Calculated properties

Formula, Case, Theory, Remark, "log10(net TOF / s⁻¹) at 150 °C, without competing reactions", "log10(net TOF / s⁻¹) at 250 °C, without competing reactions", "log10(net TOF / s⁻¹) at 350 °C, without competing reactions", "log10(net TOF / s⁻¹) at 450 °C, without competing reactions"
"dehydrated surface of amorphous SiO₂ bearing strained, exposed Si centers and 1.4 free OH groups per square nanometer", "reaction RuO4 → RuO4* (with its Ru=O added across a bond of the surface's Si, which opens), in-plane cell area 1.45 nm², pressure of the gas 10 Pa", transition-state theory on r2SCAN+rVV10, "this method missed its lab check on sticking probabilities; no saddle was found; one patch of a glass that a learned potential made; the product can fall back, so it assumes a further step that takes 1 s; the slab has a lower form", -1.8, -4.0, -5.4, -6.4